Calculations on Li14Pt5B10C10 in P3m1 with r2SCAN+D4 yield a largest local moment of 0.11 Bohr magnetons, a magnetic polarization J of 0.01 T and an absolute DOS spin polarization at EF of 4 %.

Calculations on Pd5Be4P in #166 with r2SCAN yield a net magnetization of 0.00 Bohr magnetons per atom.